Relaxed structures from a DFT study of an O vacancy near the interface of SiO2 on the polar faces of 4H-SiC (model 3)

They can include metastable forms and reference structures, such as a clean host or a free molecule. Learned potentials proposed many of the starting structures, and made any amorphous part.

A periodic cell (C91H8O61Si119, charge +1, net moment 1 μB), relaxed in HSE06:
279
Lattice="11.0972 0 0 -0.4268 11.089 0 -0.2774 0.1456 26.3739" pbc="T T T"
C 4.105 4.501 0.613
C 3.265 7.491 0.591
C 8.025 0.795 0.686
C 5.02 1.53 0.718
C 10.122 3.015 0.748
C 7.122 3.77 0.685
C 5.5 9.651 0.691
C 0.031 0.057 0.764
C 1.95 2.186 0.766
C 1.144 5.223 0.763
C 9.287 5.97 0.804
C 6.303 6.714 0.774
C 0.325 8.174 0.81
C 8.506 8.985 0.83
C 2.404 10.415 0.846
Si 9.765 1.267 1.294
Si 6.728 2.032 1.325
Si 3.705 2.755 1.254
Si 8.839 4.245 1.335
Si 5.836 4.986 1.316
Si 2.854 5.745 1.278
Si 5.003 7.945 1.312
Si 4.179 10.888 1.299
Si 0.719 3.499 1.358
Si -0.114 6.457 1.385
Si 8.021 7.207 1.362
Si 2.021 8.662 1.388
Si 10.224 9.448 1.426
Si 7.169 10.187 1.382
Si 1.619 0.547 1.639
C 9.725 1.273 3.216
C 6.723 2.021 3.213
C 3.718 2.761 3.179
C 0.743 3.496 3.248
C 8.849 4.234 3.228
C 5.852 4.978 3.205
C 2.88 5.73 3.189
C 8.011 7.214 3.245
C 5.004 7.94 3.209
C 4.164 10.886 3.212
C -0.103 6.457 3.267
C 2.036 8.664 3.274
C 10.173 9.424 3.3
C 7.162 10.161 3.253
C 1.611 0.541 3.428
Si 8.436 2.506 3.849
Si 5.432 3.253 3.831
Si 2.455 4 3.841
Si 7.571 5.472 3.848
Si 4.579 6.213 3.842
Si 6.297 0.296 3.858
Si 3.341 1.046 3.898
Si 0.307 1.79 3.921
Si 10.56 4.733 3.873
Si 1.606 6.941 3.883
Si 9.722 7.693 3.893
Si 6.718 8.43 3.859
Si 3.739 9.166 3.873
Si 8.876 10.649 3.886
Si 0.765 9.882 3.959
C 8.438 2.504 5.748
C 5.443 3.249 5.732
C 2.463 3.993 5.745
C 7.577 5.467 5.745
C 4.587 6.21 5.74
C 6.301 0.287 5.753
C 3.33 1.038 5.785
C 0.321 1.78 5.801
C 10.572 4.732 5.768
C 1.612 6.943 5.776
C 9.72 7.688 5.783
C 6.721 8.421 5.753
C 3.74 9.166 5.768
C 0.762 9.893 5.832
C 8.869 10.64 5.778
Si 1.613 0.545 6.415
Si 9.714 1.277 6.394
Si 6.725 2.014 6.359
Si 3.743 2.766 6.379
Si 0.759 3.506 6.396
Si 8.865 4.235 6.366
Si 5.866 4.976 6.358
Si 2.889 5.713 6.385
Si -0.094 6.456 6.398
Si 8.008 7.192 6.375
Si 5.015 7.928 6.38
Si 2.043 8.661 6.419
Si 10.145 9.407 6.422
Si 7.157 10.141 6.379
Si 4.173 10.886 6.392
C 6.726 2.006 8.245
C 5.867 4.973 8.247
C 1.61 0.542 8.312
C 9.722 1.268 8.272
C 3.738 2.759 8.264
C 0.767 3.5 8.288
C 8.877 4.235 8.25
C 2.888 5.711 8.279
C -0.085 6.462 8.291
C 8.018 7.19 8.261
C 5.014 7.921 8.271
C 2.041 8.662 8.311
C 10.15 9.408 8.315
C 7.162 10.129 8.27
C 4.168 10.879 8.277
Si 7.162 3.741 8.842
Si 8.015 0.77 8.87
Si 5.009 1.523 8.879
Si 2.046 2.269 8.93
Si 10.153 2.99 8.885
Si 4.158 4.475 8.896
Si 1.186 5.225 8.922
Si 9.304 5.966 8.886
Si 6.312 6.699 8.874
Si 3.312 7.424 8.929
Si 8.448 8.902 8.925
Si 5.45 9.645 8.891
Si 2.464 10.388 8.924
Si 10.568 11.134 8.94
Si 0.335 8.182 8.952
C 8.014 0.755 10.746
C 7.17 3.741 10.708
C 5.002 1.518 10.767
C 2.054 2.269 10.846
C 10.159 2.977 10.769
C 4.152 4.47 10.793
C 1.182 5.223 10.826
C 9.324 5.968 10.773
C 6.322 6.7 10.755
C 3.306 7.415 10.844
C 8.461 8.888 10.841
C 5.45 9.635 10.779
C 2.464 10.388 10.823
C 0.343 8.194 10.876
C -0.533 11.139 10.857
Si 6.732 2.007 11.284
Si 8.889 4.233 11.315
Si 5.881 4.97 11.309
Si 1.616 0.538 11.445
Si 9.677 1.28 11.439
Si 0.748 3.497 11.425
Si 8.029 7.142 11.438
Si 5.03 7.905 11.394
Si 7.164 10.124 11.388
Si 4.18 10.875 11.395
Si 3.771 2.759 11.476
Si 2.879 5.682 11.479
Si -0.082 6.461 11.465
Si 2.058 8.678 11.493
Si 10.153 9.419 11.514
C 6.73 1.985 13.095
C 8.922 4.244 13.14
C 5.864 4.973 13.127
C 1.623 0.56 13.344
C 0.726 3.497 13.319
C 5.037 7.871 13.273
C 7.153 10.098 13.264
C 4.203 10.865 13.287
C 9.629 1.293 13.379
C 2.875 5.656 13.444
C -0.054 6.471 13.386
C 8.033 7.091 13.367
C 2.093 8.701 13.44
C 3.81 2.758 13.475
C 10.158 9.441 13.483
Si 6.34 0.322 13.769
Si 6.753 8.341 13.838
Si 3.379 0.997 13.92
Si 0.261 1.774 13.858
Si 8.293 2.646 13.862
Si 5.666 3.288 13.893
Si 10.529 4.745 13.894
Si 7.546 5.252 13.878
Si 4.642 6.128 13.861
Si 1.655 6.971 14.029
Si 9.719 7.662 14.016
Si 3.868 9.145 13.972
Si 0.806 9.953 14.044
Si 8.785 10.65 14.003
Si 2.409 3.895 14.054
C 7.176 3.72 15.104
O 6.449 0.542 15.387
O 0.194 1.786 15.489
O 10.264 4.805 15.535
O 4.851 5.951 15.476
H 9.705 7.633 15.499
O 6.724 8.258 15.466
O 3.421 0.787 15.579
O 4.229 9.141 15.62
O 8.466 10.672 15.64
O 2.094 3.603 15.706
O 1.759 7.164 15.671
O 0.99 10.179 15.747
H 7.181 3.718 16.188
Si 7.118 11.103 16.447
Si 2.313 0.165 16.543
Si 1.055 2.636 16.546
Si 5.576 8.744 16.486
Si 10.549 4.868 17.118
Si 4.73 6.062 17.067
Si 1.874 6.751 17.221
O 6.306 9.956 17.281
O 7.91 1.215 17.445
O 1.741 1.406 17.41
O 0.037 3.406 17.53
O 3.202 5.909 17.519
O 5.239 7.541 17.508
O 0.629 5.843 17.555
O 5.539 4.872 17.771
O 9.345 5.483 18.015
O 1.817 7.921 18.352
Si 7.615 1.687 18.937
O 7.08 3.21 18.999
Si 5.768 4.134 19.181
Si 9.611 6.295 19.419
O 10.496 7.677 19.361
Si 2.523 10.623 19.487
O 6.497 0.742 19.648
O 4.499 3.21 19.595
Si 0.884 8.247 19.649
O 1.102 9.902 19.695
O 8.998 1.566 19.764
O 3.796 9.69 19.779
O 8.16 6.738 19.948
O 3.039 1.031 20.019
O 5.999 5.253 20.316
O 10.395 5.236 20.369
O 5.846 7.903 20.441
Si 3.859 2.277 20.748
Si 6.77 6.604 20.749
Si 4.755 8.977 20.946
O 1.336 7.748 21.123
Si 6.263 0.652 21.258
Si 9.054 1.677 21.371
O 4.998 1.576 21.646
O 2.92 3.141 21.711
O 5.53 10.205 21.655
O 9.43 3.179 21.765
Si 10.33 4.507 21.811
O 7.586 1.259 21.948
O 3.756 8.22 21.938
O 10.107 0.648 22.013
O 2.729 5.776 22.05
O 7.109 6.46 22.323
Si 2.434 7.353 22.267
O 0.677 4.173 22.419
Si 2.27 4.324 22.607
O 9.586 5.526 22.788
O 8.762 9.638 23.283
Si 8.209 6.018 23.421
Si 9.498 11.068 23.469
O 2.03 7.658 23.831
O -0.127 11.063 24.129
O 2.685 4.237 24.177
O 8.657 7.281 24.297
Si 8.068 8.748 24.444
O 9.008 0.834 24.471
O 7.664 4.955 24.472
O 6.462 8.647 24.535
O 5.232 4.094 24.629
O 7.151 2.448 24.674
O 3.976 9.113 24.684
O 5.946 11.122 24.685
O 4.056 6.409 24.753
Si 3.892 4.829 25.118
Si 3.169 7.746 25.053
Si 7.581 1.007 25.211
Si 6.723 3.883 25.207
Si 5.388 9.688 25.213
Si 0.82 0.406 25.589
O 1.364 1.974 25.738
O 8.552 9.417 25.82
O 1.738 10.559 25.811
H 4.749 1.657 25.994
H 9.882 3.181 26.024
H 0.809 5.358 26.039
H 9.043 6.135 26.089
H 6.048 6.861 26.053
H 0.045 8.332 26.087

A periodic cell (C91H8O61Si119, charge +1, net moment 1 μB), relaxed in HSE06:
279
Lattice="11.0972 0 0 -0.4268 11.089 0 -0.2774 0.1456 26.3739" pbc="T T T"
C 4.114 4.5 0.623
C 3.271 7.488 0.6
C 8.031 0.792 0.685
C 5.026 1.527 0.717
C 10.127 3.014 0.746
C 7.128 3.767 0.687
C 5.506 9.648 0.694
C 0.037 0.055 0.764
C 1.955 2.184 0.763
C 1.151 5.221 0.763
C 9.293 5.968 0.803
C 6.309 6.712 0.777
C 0.331 8.173 0.808
C 8.511 8.982 0.828
C 2.409 10.413 0.847
Si 9.771 1.265 1.289
Si 6.734 2.029 1.321
Si 3.711 2.753 1.251
Si 8.844 4.243 1.33
Si 5.843 4.984 1.317
Si 2.861 5.744 1.28
Si 5.008 7.942 1.313
Si 4.184 10.886 1.296
Si 0.725 3.497 1.353
Si -0.108 6.455 1.381
Si 8.027 7.206 1.36
Si 2.027 8.66 1.387
Si 10.228 9.447 1.421
Si 7.175 10.184 1.378
Si 1.624 0.545 1.636
C 9.73 1.273 3.213
C 6.728 2.019 3.211
C 3.722 2.759 3.179
C 0.747 3.495 3.245
C 8.853 4.233 3.227
C 5.858 4.977 3.208
C 2.884 5.728 3.192
C 8.016 7.213 3.245
C 5.009 7.938 3.21
C 4.168 10.885 3.211
C -0.099 6.455 3.265
C 2.04 8.663 3.274
C 10.177 9.423 3.298
C 7.167 10.16 3.251
C 1.615 0.54 3.427
Si 8.439 2.505 3.844
Si 5.437 3.251 3.827
Si 2.459 3.998 3.837
Si 7.576 5.47 3.845
Si 4.583 6.212 3.84
Si 6.302 0.294 3.853
Si 3.346 1.045 3.894
Si 0.311 1.789 3.915
Si 10.564 4.731 3.868
Si 1.61 6.94 3.878
Si 9.726 7.692 3.887
Si 6.723 8.429 3.855
Si 3.744 9.165 3.868
Si 8.88 10.649 3.88
Si 0.769 9.882 3.953
C 6.305 0.287 5.749
C 8.44 2.504 5.745
C 5.446 3.248 5.73
C 2.466 3.992 5.743
C 7.581 5.466 5.743
C 4.59 6.209 5.739
C 3.333 1.038 5.782
C 0.324 1.78 5.797
C 10.575 4.731 5.764
C 1.615 6.942 5.772
C 9.723 7.687 5.779
C 6.725 8.421 5.752
C 3.744 9.166 5.765
C 0.765 9.893 5.828
C 8.872 10.641 5.774
Si 1.615 0.545 6.407
Si 9.716 1.278 6.387
Si 6.728 2.013 6.355
Si 3.746 2.765 6.373
Si 0.761 3.506 6.389
Si 8.867 4.234 6.361
Si 5.869 4.975 6.352
Si 2.891 5.712 6.379
Si -0.091 6.455 6.391
Si 8.011 7.191 6.369
Si 5.018 7.928 6.374
Si 2.046 8.66 6.41
Si 10.147 9.406 6.413
Si 7.16 10.142 6.374
Si 4.177 10.886 6.385
C 6.729 2.006 8.245
C 8.879 4.235 8.249
C 5.868 4.973 8.243
C 1.612 0.542 8.307
C 9.722 1.271 8.267
C 3.74 2.76 8.26
C 0.768 3.501 8.284
C 2.888 5.711 8.275
C -0.083 6.461 8.286
C 8.018 7.19 8.255
C 5.016 7.923 8.266
C 2.042 8.661 8.301
C 10.149 9.407 8.307
C 7.163 10.132 8.267
C 4.172 10.881 8.27
Si 7.162 3.741 8.838
Si 8.019 0.772 8.87
Si 5.011 1.524 8.874
Si 2.047 2.272 8.918
Si 10.155 2.991 8.881
Si 4.159 4.477 8.888
Si 1.187 5.224 8.916
Si 9.304 5.967 8.879
Si 6.313 6.7 8.867
Si 3.314 7.426 8.92
Si 0.336 8.183 8.939
Si 8.445 8.901 8.914
Si 5.452 9.646 8.885
Si 2.469 10.386 8.908
Si 10.564 11.134 8.924
C 7.169 3.742 10.704
C 6.32 6.701 10.748
C 8.021 0.76 10.755
C 5.004 1.521 10.766
C 2.052 2.272 10.837
C 10.161 2.979 10.772
C 4.151 4.475 10.786
C 1.183 5.223 10.827
C 9.323 5.969 10.767
C 3.307 7.418 10.834
C 8.453 8.887 10.827
C 5.452 9.638 10.775
C 2.47 10.384 10.803
C -0.54 11.137 10.838
C 0.343 8.195 10.862
Si 6.733 2.011 11.285
Si 8.885 4.235 11.307
Si 5.88 4.973 11.304
Si 1.616 0.528 11.395
Si 9.687 1.284 11.441
Si 0.75 3.499 11.423
Si 8.025 7.143 11.428
Si 5.03 7.907 11.389
Si 7.164 10.125 11.385
Si 4.183 10.875 11.386
Si 3.77 2.767 11.464
Si 2.882 5.69 11.472
Si -0.083 6.465 11.454
Si 2.059 8.677 11.478
Si 10.142 9.416 11.487
C 6.734 1.987 13.098
C 8.916 4.245 13.131
C 5.859 4.977 13.122
C 1.622 0.534 13.269
C 0.728 3.5 13.349
C 5.034 7.877 13.268
C 7.151 10.104 13.263
C 4.205 10.869 13.282
C 9.654 1.304 13.431
C 2.876 5.674 13.435
C -0.056 6.476 13.371
C 8.027 7.092 13.357
C 2.09 8.701 13.427
C 10.135 9.434 13.438
C 3.803 2.77 13.463
Si 6.339 0.325 13.774
Si 0.315 1.754 13.805
Si 6.749 8.344 13.838
Si 3.37 1 13.867
Si 8.29 2.658 13.873
Si 5.666 3.294 13.89
Si 10.512 4.763 13.883
Si 7.54 5.258 13.872
Si 4.645 6.137 13.865
Si 2.424 3.933 14.048
Si 1.649 6.979 14.032
Si 9.71 7.663 13.997
Si 3.865 9.15 13.978
Si 0.772 9.926 13.983
Si 8.781 10.643 14.006
C 7.172 3.732 15.105
O 6.452 0.545 15.39
O 3.253 0.815 15.508
O 0.61 1.627 15.501
O 10.203 4.861 15.512
O 4.846 5.938 15.477
H 9.705 7.657 15.479
O 6.727 8.255 15.462
O 4.239 9.132 15.61
O 8.471 10.679 15.642
O 2.102 3.74 15.73
O 1.73 7.179 15.67
O 0.828 10.182 15.681
Si 1.843 0.496 16.187
H 7.166 3.734 16.189
Si 5.576 8.736 16.49
Si 7.115 11.102 16.459
Si 1.148 2.785 16.636
Si 10.489 4.93 17.094
Si 4.721 6.053 17.075
Si 1.854 6.775 17.231
O 6.312 9.946 17.278
O -0.079 3.412 17.433
O 7.913 1.206 17.46
O 1.784 1.514 17.475
O 0.64 5.803 17.53
O 3.188 5.937 17.51
O 5.257 7.524 17.503
O 5.491 4.843 17.784
O 9.322 5.548 18.013
O 1.776 7.92 18.367
Si 7.607 1.678 18.957
O 7.049 3.193 18.995
Si 5.732 4.109 19.203
O 10.498 7.676 19.412
Si 9.603 6.311 19.454
Si 2.535 10.627 19.454
O 4.474 3.187 19.638
O 6.518 0.714 19.677
Si 0.891 8.264 19.703
O 9.004 1.591 19.768
O 1.109 9.883 19.805
O 3.794 9.662 19.867
O 8.152 6.734 19.987
O 3.025 0.996 20.17
O 5.99 5.243 20.316
O 10.38 5.204 20.354
O 5.839 7.893 20.483
Si 3.86 2.238 20.812
Si 6.751 6.592 20.774
Si 4.749 8.975 21.001
O 1.357 7.68 21.146
Si 6.282 0.633 21.291
Si 9.072 1.672 21.378
O 5.053 1.594 21.689
O 5.557 10.192 21.709
O 2.952 3.126 21.789
O 9.453 3.168 21.793
Si 10.342 4.503 21.814
O 10.128 0.638 22.009
O 7.618 1.239 21.965
O 3.784 8.196 22.019
O 2.776 5.757 22.095
O 7.092 6.422 22.347
Si 2.454 7.332 22.296
O 0.693 4.189 22.422
Si 2.286 4.317 22.643
O 9.593 5.533 22.777
O 8.762 9.633 23.283
Si 8.216 6.005 23.424
Si 9.505 11.06 23.463
O 2.025 7.635 23.861
O -0.124 11.049 24.132
O 2.673 4.243 24.225
O 8.656 7.274 24.299
Si 8.069 8.742 24.442
O 9.019 0.827 24.472
O 7.697 4.937 24.486
O 6.464 8.639 24.544
O 5.242 4.102 24.635
O 7.15 2.44 24.678
O 3.972 9.115 24.702
O 5.953 11.116 24.69
O 4.075 6.412 24.774
Si 3.901 4.833 25.13
Si 3.173 7.742 25.062
Si 7.59 1 25.206
Si 6.732 3.878 25.207
Si 5.39 9.683 25.214
Si 0.824 0.401 25.585
O 1.368 1.97 25.738
O 8.559 9.411 25.819
O 1.743 10.556 25.814
H 4.754 1.655 25.993
H 9.887 3.179 26.022
H 0.821 5.357 26.039
H 9.046 6.133 26.088
H 6.051 6.858 26.056
H 0.053 8.33 26.086

A periodic cell (C91H8O61Si119), relaxed in HSE06:
279
Lattice="11.0972 0 0 -0.4268 11.089 0 -0.2774 0.1456 26.3739" pbc="T T T"
C 4.094 4.494 0.599
C 3.262 7.486 0.576
C 8.021 0.793 0.685
C 5.017 1.527 0.719
C 10.118 3.013 0.749
C 7.118 3.769 0.681
C 5.496 9.65 0.687
C 0.029 0.056 0.765
C 1.945 2.183 0.769
C 1.138 5.22 0.761
C 9.283 5.968 0.802
C 6.299 6.712 0.771
C 0.322 8.172 0.809
C 8.504 8.981 0.829
C 2.401 10.413 0.846
Si 9.762 1.265 1.294
Si 6.725 2.031 1.323
Si 3.701 2.753 1.252
Si 8.834 4.244 1.333
Si 5.828 4.983 1.306
Si 2.852 5.742 1.269
Si 4.997 7.943 1.304
Si 4.176 10.886 1.299
Si 0.715 3.497 1.36
Si -0.118 6.455 1.384
Si 8.017 7.205 1.361
Si 2.021 8.657 1.38
Si 10.221 9.447 1.425
Si 7.166 10.184 1.377
Si 1.616 0.543 1.64
C 9.723 1.272 3.217
C 6.721 2.02 3.213
C 3.715 2.76 3.18
C 0.74 3.495 3.249
C 8.845 4.234 3.228
C 5.847 4.977 3.2
C 2.877 5.729 3.185
C 8.008 7.213 3.245
C 5 7.939 3.205
C 4.162 10.885 3.213
C -0.106 6.456 3.267
C 2.035 8.662 3.27
C 10.172 9.423 3.3
C 7.16 10.16 3.251
C 1.609 0.539 3.429
Si 5.429 3.253 3.832
Si 2.453 4 3.841
Si 7.567 5.471 3.847
Si 4.576 6.213 3.84
Si 6.295 0.295 3.86
Si 3.339 1.045 3.901
Si 0.305 1.789 3.924
Si 8.433 2.506 3.851
Si 10.557 4.732 3.875
Si 1.605 6.941 3.882
Si 9.719 7.693 3.894
Si 6.715 8.429 3.858
Si 3.737 9.165 3.873
Si 8.874 10.648 3.888
Si 0.764 9.881 3.96
C 8.436 2.504 5.749
C 5.441 3.249 5.732
C 2.462 3.994 5.746
C 7.575 5.468 5.745
C 4.585 6.21 5.739
C 6.3 0.287 5.754
C 3.329 1.039 5.787
C 0.32 1.78 5.803
C 10.571 4.732 5.769
C 1.611 6.944 5.776
C 9.719 7.689 5.784
C 6.719 8.421 5.753
C 3.739 9.167 5.769
C 0.761 9.893 5.833
C 8.868 10.64 5.779
Si 1.612 0.545 6.422
Si 9.713 1.276 6.399
Si 6.723 2.015 6.363
Si 3.741 2.767 6.384
Si 0.759 3.506 6.401
Si 8.863 4.236 6.369
Si 5.864 4.977 6.361
Si 2.888 5.714 6.389
Si -0.095 6.458 6.402
Si 8.006 7.193 6.379
Si 5.013 7.929 6.384
Si 2.042 8.662 6.426
Si 10.144 9.408 6.428
Si 7.156 10.14 6.384
Si 4.171 10.886 6.398
C 6.724 2.008 8.246
C 8.876 4.237 8.25
C 5.865 4.975 8.249
C 1.611 0.543 8.317
C 9.723 1.268 8.275
C 3.737 2.761 8.267
C 0.768 3.502 8.29
C 2.888 5.713 8.281
C -0.084 6.465 8.293
C 8.018 7.193 8.263
C 5.013 7.924 8.274
C 2.041 8.665 8.316
C 10.151 9.41 8.319
C 7.161 10.129 8.272
C 4.166 10.881 8.281
Si 7.161 3.743 8.846
Si 8.014 0.771 8.875
Si 5.007 1.525 8.889
Si 2.047 2.269 8.942
Si 10.153 2.992 8.889
Si 4.157 4.475 8.905
Si 1.186 5.227 8.928
Si 9.304 5.969 8.891
Si 6.312 6.702 8.88
Si 3.311 7.427 8.94
Si 8.45 8.905 8.936
Si 5.449 9.648 8.9
Si 2.463 10.391 8.939
Si 0.336 8.186 8.963
Si 10.57 11.136 8.953
C 8.013 0.757 10.746
C 7.171 3.743 10.708
C 5.001 1.521 10.774
C 10.158 2.979 10.766
C 4.151 4.47 10.8
C 1.183 5.227 10.826
C 9.326 5.972 10.774
C 6.324 6.703 10.757
C 8.467 8.893 10.849
C 5.449 9.64 10.786
C 2.463 10.393 10.836
C 2.055 2.271 10.855
C 3.305 7.419 10.85
C 0.347 8.199 10.883
C -0.528 11.143 10.867
Si 6.731 2.01 11.291
Si 8.891 4.235 11.318
Si 5.882 4.972 11.314
Si 9.677 1.282 11.443
Si 0.748 3.501 11.43
Si 8.032 7.146 11.446
Si 5.031 7.909 11.403
Si 7.165 10.127 11.396
Si 4.178 10.88 11.417
Si 1.62 0.543 11.48
Si 3.77 2.758 11.501
Si 2.879 5.685 11.489
Si -0.079 6.466 11.473
Si 2.059 8.685 11.518
Si 10.163 9.426 11.54
C 6.729 1.988 13.098
C 8.923 4.246 13.139
C 5.867 4.976 13.128
C 0.722 3.504 13.31
C 5.042 7.874 13.276
C 7.157 10.101 13.268
C 4.202 10.873 13.305
C 1.627 0.572 13.376
C 9.624 1.293 13.366
C 2.876 5.659 13.444
C -0.051 6.477 13.386
C 8.04 7.095 13.369
C 3.81 2.757 13.498
C 2.097 8.71 13.458
C 10.175 9.45 13.507
Si 6.341 0.324 13.777
Si 6.758 8.344 13.844
Si 0.252 1.781 13.867
Si 8.296 2.647 13.862
Si 5.664 3.291 13.9
Si 10.53 4.751 13.897
Si 7.549 5.254 13.881
Si 4.644 6.132 13.862
Si 3.379 0.996 14.006
Si 1.66 6.977 14.039
Si 9.727 7.67 14.025
Si 3.873 9.15 13.986
Si 8.794 10.652 14.007
Si 2.4 3.896 14.063
Si 0.833 9.978 14.135
C 7.18 3.723 15.104
O 6.466 0.549 15.389
O 0.096 1.843 15.477
O 10.246 4.835 15.528
O 4.866 5.955 15.471
H 9.706 7.627 15.507
O 6.737 8.258 15.469
O 3.455 0.765 15.636
O 4.25 9.135 15.623
O 8.478 10.674 15.639
O 2.053 3.614 15.693
O 1.764 7.146 15.677
O 1.068 10.198 15.793
H 7.188 3.724 16.188
Si 7.135 11.111 16.45
Si 1.019 2.624 16.539
Si 5.592 8.747 16.495
Si 2.447 0.099 16.752
Si 10.537 4.873 17.115
Si 4.744 6.061 17.063
Si 1.883 6.73 17.23
O 6.331 9.958 17.281
O 7.929 1.234 17.429
O 1.722 1.441 17.37
O -0.007 3.406 17.518
O 3.218 5.888 17.505
O 5.255 7.538 17.506
O 0.64 5.818 17.552
O 5.573 4.882 17.757
O 9.34 5.518 17.999
O 1.835 7.881 18.363
Si 7.624 1.704 18.921
O 7.098 3.228 18.995
Si 2.541 10.625 19.124
Si 5.774 4.141 19.172
O 10.499 7.701 19.336
Si 9.605 6.333 19.402
O 6.501 0.757 19.609
O 4.5 3.227 19.555
Si 0.892 8.288 19.636
O 3.811 9.676 19.616
O 1.149 9.901 19.655
O 9.002 1.568 19.755
O 3.097 0.99 19.891
O 8.151 6.779 19.927
O 6.009 5.264 20.305
O 10.355 5.256 20.365
O 5.821 7.915 20.405
Si 3.827 2.23 20.652
Si 6.756 6.636 20.72
Si 4.694 9.008 20.824
O 1.286 7.724 21.117
Si 6.231 0.657 21.212
Si 9.035 1.675 21.36
O 4.988 1.606 21.597
O 2.888 3.118 21.626
O 5.477 10.213 21.586
O 9.416 3.176 21.759
Si 10.315 4.509 21.793
O 7.567 1.239 21.924
O 3.72 8.244 21.854
O 10.095 0.655 22.012
O 2.742 5.772 22.015
Si 2.426 7.355 22.213
O 7.112 6.491 22.3
O 0.672 4.185 22.384
Si 2.276 4.308 22.536
O 9.571 5.5 22.804
O 8.774 9.632 23.283
Si 8.192 6.026 23.401
Si 9.5 11.068 23.46
O 2.05 7.643 23.8
O 2.693 4.218 24.118
O -0.128 11.068 24.128
O 8.656 7.277 24.294
Si 8.077 8.746 24.441
O 9.009 0.815 24.479
O 7.613 4.987 24.464
O 6.471 8.657 24.541
O 5.216 4.046 24.635
O 7.186 2.459 24.673
O 4.065 6.388 24.748
O 3.983 9.101 24.676
O 5.936 11.133 24.689
Si 3.174 7.73 25.022
Si 3.877 4.805 25.087
Si 7.582 1.008 25.206
Si 6.716 3.883 25.2
Si 5.387 9.691 25.205
Si 0.817 0.408 25.585
O 1.359 1.977 25.741
O 8.565 9.406 25.822
O 1.737 10.563 25.812
H 4.746 1.655 25.995
H 9.88 3.179 26.026
H 0.8 5.353 26.038
H 9.037 6.133 26.086
H 6.045 6.859 26.05
H 0.04 8.329 26.086
